{"compound": "non-crystalline Si3N4 with 4.3 surface NH2 and 4.3 surface NH per square nanometer", "system": "benzaldehyde adsorbed, A = 1.16 nm² per cell", "method": "transition-state theory on HSE06-D3(BJ)//r2SCAN+rVV10", "remark": "not checked against measurements; one patch of a glass that a learned potential made; the slab has a lower form", "Arrhenius activation energy of molecular desorption (250 °C) [eV]": 0.77, "log10 of the rate constant of molecular desorption in s⁻¹ (150 °C)": 8.0, "log10 of the rate constant of molecular desorption in s⁻¹ (250 °C)": 9.8, "log10 of the rate constant of molecular desorption in s⁻¹ (350 °C)": 11.0, "log10 of the rate constant of molecular desorption in s⁻¹ (450 °C)": 11.8}
{"compound": "methylated amorphous SiO2 (a model of SiOCH), with 2.8 Si-CH3 and 1.4 OH per nm²", "system": "tris(tert-butoxy)(hydroxy)silane adsorbed, 1.45 nm² cell", "method": "transition-state theory on r2SCAN+rVV10", "remark": "not checked against measurements; one patch of a glass that a learned potential made; the slab may have a lower form", "Arrhenius activation energy of molecular desorption (250 °C) [eV]": 0.99, "log10 of the prefactor of molecular desorption in s⁻¹ (250 °C)": 19.9, "log10 of the rate constant of molecular desorption in s⁻¹ (150 °C)": 8.2, "log10 of the rate constant of molecular desorption in s⁻¹ (250 °C)": 10.4, "log10 of the rate constant of molecular desorption in s⁻¹ (350 °C)": 11.9, "log10 of the rate constant of molecular desorption in s⁻¹ (450 °C)": 13.0}